According to ωB97X-D3(BJ), the gas-phase metathesis of MoI4 with SiH3N(CH3)2 to form Mo(N(CH3)2)I3 and SiH3I has a reaction entropy ΔS_r (298 K, 1 bar) of 8.6 J/(mol K) and a ZPE correction to ΔH_rxn of -1.5 kJ/mol.
At the ωB97X-D3(BJ) level, the gas-phase insertion Ru(CH3)Cp(CO)2 + SiF2 → Ru(SiF2CH3)Cp(CO)2 shows a reaction entropy ΔS_r (298 K, 1 bar) of -180.2 J/(mol K) and a ZPE correction to ΔH_rxn of 8.1 kJ/mol.
At the ωB97X-D3(BJ) level, the gas-phase protolysis WOF4 + (CH3)2NNH2 → WO(CH3N(CH3)NH)F3 + HF shows a reaction entropy ΔS_r (298 K, 1 bar) of -34.4 J/(mol K) and a ZPE correction to ΔH_rxn of -5.8 kJ/mol.
At the ωB97X-D3(BJ) level, the vapor-phase protolysis MoO2F2 + CH3CH(CH3)OH -> MoO2(CH3CH(CH3)O)F + HF shows a reaction entropy ΔS_r (298 K, 1 bar) of -29.3 J/(mol K) and a ZPE correction to ΔH_rxn of -6.1 kJ/mol.
At the ωB97X-D3(BJ) level, the gas-phase reaction Ru(dmbd)(CO)2 + C6H5OH → RuH(OC6H5)(dmbd)(CO)2 (second reactant: a molecular model of a phenolic hydroxyl; surface modeled: an oxidised carbon mask, or a resist; dmbd: 2,3-dimethylbutadiene) shows a reaction entropy ΔS_r (298 K, 1 bar) of -194.9 J/(mol K) and a ZPE correction to ΔH_rxn of -1.4 kJ/mol.
At the ωB97X-D3(BJ) level, the gas-phase reaction Hf(CH3O)(MeCp)2(CH3) + SiH(NH2)3 → HfH(MeCp)2(CH3) + Si(NH2)3(OCH3) (second reactant: a molecular model of a hydride on nitride; surface modeled: silicon nitride) shows a reaction entropy ΔS_r (298 K, 1 bar) of 13.5 J/(mol K) and a ZPE correction to ΔH_rxn of -3.0 kJ/mol.
According to ωB97X-D3(BJ), the reaction of SiH2I2 with Si2Cl6 to form SiHI2SiCl3 and SiHCl3 in the gas phase has a reaction entropy ΔS_r (298 K, 1 bar) of 6.9 J/(mol K) and a ZPE correction to ΔH_rxn of 1.1 kJ/mol.
At the ωB97X-D3(BJ) level, the gas-phase ligand exchange MgCp2 + AlCl3 → MgCpCl + AlCpCl2 shows a reaction entropy ΔS_r (298 K, 1 bar) of 23.9 J/(mol K) and a ZPE correction to ΔH_rxn of 1.8 kJ/mol.
At the ωB97X-D3(BJ) level, the formation of W(CH2)(CH3)5 and H2 from W(CH3)6 and a free H atom via gas-phase abstraction (remark: a species has a lower, rearranged form) shows a reaction entropy ΔS_r (298 K, 1 bar) of 40.7 J/(mol K) and a ZPE correction to ΔH_rxn of -11.4 kJ/mol.
At the ωB97X-D3(BJ) level, the gas-phase silylation RuCl4 + SiHCl3 → Ru(SiCl3)Cl3 + HCl (remark: a ground state's spin is unsure) shows a reaction entropy ΔS_r (298 K, 1 bar) of -24.0 J/(mol K) and a ZPE correction to ΔH_rxn of -4.7 kJ/mol.
At the ωB97X-D3(BJ) level, vapor-phase SiHCl insertion into a bond of WOF4 producing WO(SiHClF)F3 shows a reaction entropy ΔS_r (298 K, 1 bar) of -151.0 J/(mol K) and a ZPE correction to ΔH_rxn of 10.4 kJ/mol.
According to ωB97X-D3(BJ), the protolytic elimination of HCl from MoCl3I + HI to form MoCl2I2 in the gas phase has a reaction entropy ΔS_r (298 K, 1 bar) of -2.2 J/(mol K) and a ZPE correction to ΔH_rxn of 2.2 kJ/mol.
At the ωB97X-D3(BJ) level, the gas-phase abstraction Ni(acac)2 + NH2 → Ni(CH3C(O)CHC(CH2)O)(acac) + NH3 (acac: acetylacetonate) (remark: a ground state's spin is unsure) shows a reaction entropy ΔS_r (298 K, 1 bar) of -2.4 J/(mol K) and a ZPE correction to ΔH_rxn of 5.1 kJ/mol.
According to ωB97X-D3(BJ), vapor-phase SiF2 insertion into a bond of Pt(CH3)2(CO)2 producing Pt(SiF2CH3)(CH3)(CO)2 has a reaction entropy ΔS_r (298 K, 1 bar) of -170.7 J/(mol K) and a ZPE correction to ΔH_rxn of 6.5 kJ/mol.
At the ωB97X-D3(BJ) level, the protolytic elimination of HBr from SiBr4 + (CH3)2NNH2 to form SiBr3NHN(CH3)2 in the gas phase shows a reaction entropy ΔS_r (298 K, 1 bar) of -13.9 J/(mol K) and a ZPE correction to ΔH_rxn of -13.5 kJ/mol.
At the ωB97X-D3(BJ) level, the gas-phase ligand exchange Rh(CH2CHCHCH2)Cp + Al(CH3)3 → Rh(CH2CHCHCH2)(CH3) + Al(CH3)2Cp shows a reaction entropy ΔS_r (298 K, 1 bar) of 24.3 J/(mol K).
According to ωB97X-D3(BJ), the vapor-phase conversion of TaF5 to Ta(CH3C(O)O)F4 by protonolysis with CH3C(O)OH (byproduct HF) has a reaction entropy ΔS_r (298 K, 1 bar) of -30.1 J/(mol K) and a ZPE correction to ΔH_rxn of -7.5 kJ/mol.
At the ωB97X-D3(BJ) level, the gas-phase protolysis Cu(dmap)2 + H2O2 → Cu(dmap)(OOH) + Hdmap (Hdmap: 1-dimethylamino-2-propanol, dmap: 1-dimethylamino-2-propoxide) shows a reaction entropy ΔS_r (298 K, 1 bar) of 48.8 J/(mol K) and a ZPE correction to ΔH_rxn of -0.1 kJ/mol.
According to ωB97X-D3(BJ), the oxidative addition Ru(CO)3(g) + GeH4(g) → RuH(GeH3)(CO)3(g) has a reaction entropy ΔS_r (298 K, 1 bar) of -146.4 J/(mol K) and a ZPE correction to ΔH_rxn of 7.5 kJ/mol.
At the ωB97X-D3(BJ) level, the protolytic elimination of H2 from GeH4 + H2O2 to form GeH3OOH in the gas phase shows a reaction entropy ΔS_r (298 K, 1 bar) of -12.3 J/(mol K) and a ZPE correction to ΔH_rxn of -15.3 kJ/mol.
According to ωB97X-D3(BJ), the gas-phase reaction Hf(CH3O)(MeCp)2(CH3) + SiH(NH2)3 → HfH(CH3O)(MeCp)(CH3) + Si(NH2)3(cyclo[C(CH3)CHCHCHCH]) (second reactant: a molecular model of a hydride on nitride; surface modeled: silicon nitride) has a reaction entropy ΔS_r (298 K, 1 bar) of 44.2 J/(mol K) and a ZPE correction to ΔH_rxn of -11.6 kJ/mol.
According to ωB97X-D3(BJ), vapor-phase SiHCl insertion into a bond of B(CH3)3 producing CH3B(CH3)SiHClCH3 has a reaction entropy ΔS_r (298 K, 1 bar) of -155.2 J/(mol K) and a ZPE correction to ΔH_rxn of 10.3 kJ/mol.
According to ωB97X-D3(BJ), the oxidative addition RhCl(PF3)(g) + PH3(g) → RhH(PH2)Cl(PF3)(g) (remark: a species has a lower, rearranged form) has a reaction entropy ΔS_r (298 K, 1 bar) of -154.5 J/(mol K) and a ZPE correction to ΔH_rxn of 7.8 kJ/mol.
According to ωB97X-D3(BJ), the ligand-exchange pathway from WO2Cl2 + Ga(CH3)3 to WO2(CH3)Cl + Ga(CH3)2Cl in the gas phase has a reaction entropy ΔS_r (298 K, 1 bar) of 7.9 J/(mol K) and a ZPE correction to ΔH_rxn of 1.6 kJ/mol.